Calculated properties

crystal, symmetry, case, functional, result
FeF3, Im-3, element: Fe, "r2SCAN, contact part", contact hyperfine field at Fe 36.5 T
orthorhombic RbNa2P, "Pmmn, orthorhombic", -, r2SCAN+rVV10, density 2.30 g/cm³; energy above competing phases 13 meV/atom; cohesive energy 2.07 eV/atom
hexagonal tripotassium phosphide, "P6_3/mmc, hexagonal", -, G0W0 from r2SCAN, computed least direct gap by G0W0 with spin-orbit coupling 1.16 eV; computed excess of the least direct gap over the band gap by G0W0 with spin-orbit coupling 0.06 eV
GdPdGe2, Cmcm, -, r2SCAN, volume 19.7 Å³/atom
monoclinic Be3BrF5, "C2, monoclinic", -, r2SCAN, magnetic moment 0.00 μB/atom
monoclinic Rb2BaVI6, "P2_1/c, monoclinic", -, PBE, largest atomic moment 2.64 μB; magnetisation 0.00 T; lead of parallel spins over the best other order 0.0 meV per magnetic atom
pyrite-type PtSb2, Pa-3, -, r2SCAN, magnetic moment 0.00 μB/atom
trigonal strontium hydroxide fluoride, "P3m1, trigonal", -, r2SCAN+rVV10, volume 15.4 Å³/atom
hexagonal MgTiNbB6, "P-6m2, hexagonal", -, r2SCAN, volume 9.0 Å³/atom
rhombohedral CoSi(BO3)2, "R-3, rhombohedral", "double counting: following, kelvin: 600", PBEsol+DMFT at 600 K, mean lasting moment of the Co atoms by DMFT 2.9 μB
hexagonal Pa3USb5, "P6_3/mcm, hexagonal", -, PBE, largest atomic moment 2.37 μB; magnetisation 0.32 T; size of the spin polarisation at Fermi level 49 %; lead of parallel spins over the best other order 11 meV per magnetic atom
tetragonal CsRhF4, "P4/mbm, tetragonal", -, r2SCAN+rVV10, magnetic moment 0.00 μB/atom